{"compound": "In2O3", "space_group": "Pbcn", "system": "+1.5% biaxial strain in the (001) plane", "method": "r²SCAN", "lowest zone-centre optic mode frequency (negative when imaginary) [1/cm]": 97.62, "relative permittivity εr (electronic contribution, averaged over directions)": 4.772, "polarization-averaged long-wavelength refractive index": 2.184, "lab value": "unstrained In2O3 (Ia-3): electronic permittivity 4.5; unstrained In2O3 (cubic, Ia-3): refractive index 2.093 (at 589 nm)"}
{"compound": "InSc2Hf6", "space_group": "Immm", "method": "rev-vdW-DF2", "electronic density of states near the Fermi level (within about 0.4 eV) [states/eV per atom]": 1.133}
{"compound": "AuSrSi", "space_group": "P63/mmc", "method": "r²SCAN", "formation energy from the elements [eV per atom]": -0.71}
{"compound": "CuNiAl", "space_group": "P4mm", "method": "GGA-PBEsol", "electronic density of states near the Fermi level (within about 0.2 eV) [states/eV per atom]": 0.504, "elastic constant C11 [GPa]": 159.7, "elastic constant C12 [GPa]": 174.9, "elastic constant C13 [GPa]": 136.9, "elastic constant C33 [GPa]": 215.2, "elastic constant C44 [GPa]": 112.0}
{"compound": "Zr4C3P", "space_group": "Pm-3m", "method": "PET-OMAD-S (machine-learned potential)", "formation energy from the elements [eV per atom]": -0.89}
{"compound": "HfCs2F6", "space_group": "Fm-3m", "method": "r²SCAN", "CBM effective mass [m_e]": 0.49}
{"compound": "CuNaC2", "space_group": "P4/mmm", "method": "r²SCAN+D4", "calculated minimum direct band gap [eV]": 1.103}
{"compound": "GaNiSb", "space_group": "R-3m", "method": "HISS+SOC", "calculated band gap [eV]": 0.00}
{"compound": "NiPt4", "space_group": "C2/m", "method": "LDA", "electronic density of states near the Fermi level (within about 0.4 eV) [states/eV per atom]": 1.543, "spin polarization around the Fermi energy [%]": -15.46, "maximum spin magnetic moment on a single atom [Bohr magnetons]": 0.609}
{"compound": "CdLiPTe4", "space_group": "I-4", "system": "uniaxial strain ∥ [110]: -0.8%", "method": "HSE", "remark": "without LO-TO splitting", "highest-frequency Γ mode without LO–TO splitting [1/cm]": 374}
{"compound": "NaRb2P", "space_group": "P63/mmc", "system": "(0001) in-plane biaxial strain of +1.5%", "method": "PET-OMAD-S (machine-learned potential)", "volume [Å^3/atom]": 33.5}
{"compound": "CsSbCl6", "space_group": "R-3", "system": "(0001) in-plane biaxial strain of -2.4%", "method": "r²SCAN", "lowest zone-centre optic mode frequency (negative when imaginary) [1/cm]": 49.22, "relative permittivity εr (electronic contribution, averaged over directions)": 2.980, "polarization-averaged long-wavelength refractive index": 1.726, "birefringence Δn (ne − no)": 0.014}
{"compound": "BAl3P3As", "space_group": "P3m1", "method": "DD-RSH-CAM", "calculated band gap [eV]": 1.31}
{"compound": "HgK2Se2", "space_group": "I4/mmm", "method": "GGA-PBEsol", "formation energy from the elements [eV per atom]": -0.82}
{"compound": "YAl2GaN4", "space_group": "Pmm2", "method": "r²SCAN", "static relative permittivity": 10.5}
{"compound": "Ag2Co2Ba4CN", "space_group": "I4/mmm", "method": "GGA-PBEsol", "formation energy from the elements [eV per atom]": -0.17}